LAK on r²SCAN geometries run on amorphous InGaZnO_x (In/Ga/Zn molar ratio 2/3/1), O atom (bonded to 2 In and 1 Ga; 2.46 Å from the defect) at interstitial H (charge +1; as a hydroxyl; nearest metals Ga at 2.4 Å, Ga at 2.5 Å, Ga at 3.2 Å, Ga at 3.2 Å and In at 3.5 Å) (remark: such values missed their lab check; a learned potential made the glass; includes a lasting rearrangement of the glass) finished: ¹⁷O quadrupole coupling constant (C_Q) = 3.93 MHz